r2SCAN gives diffusion of the pair of substitutional Mo and a vacancy on Si sites along the Σ11 (113)[1-10] symmetric tilt grain boundary in fluorite NiSi2 (remark: not checked against measurements; not relaxed in its magnetic state) a segregation energy from the same defect in bulk NiSi2 (negative if bound) of -0.37 eV.